DFT results

tetragonal Sc₁₂FeAl₃ (P4/mmm, No. 123), neutral Fe on the Sc site (site 2 of 5), supercell size: 32 atoms
functional: r²SCAN
largest local magnetic moment (spin contribution): 3.156 Bohr magnetons

Na2ZnCuF6 (Amm2)
functional: HSE
largest local magnetic moment (spin contribution): 0.863 Bohr magnetons

rhombohedral RbErO₂ (R3̄m, No. 166)
functional: HSE
largest local magnetic moment (spin contribution): 2.900 Bohr magnetons

tetragonal CsFeF₄ (P4/nmm, No. 129)
functional: PBEsol+U
remark: not the ground state
largest local magnetic moment (spin contribution): 3.969 Bohr magnetons

ZrTiSnS6, Br substituting for S (site 1 of 2) in a sheet, 1 in 24
functional: LDA
largest local magnetic moment (spin contribution): 0.143 Bohr magnetons

orthorhombic TaMo₂ReSe₈ (Pmm2, No. 25)
functional: HISS
largest local magnetic moment (spin contribution): 0.653 Bohr magnetons

Ta2VO6 (P42/mnm)
functional: OFR2
remark: not the ground state
largest local magnetic moment (spin contribution): 2.402 Bohr magnetons

M'-type GdTaO₄
functional: GGA-PBEsol
largest local magnetic moment (spin contribution): 6.784 Bohr magnetons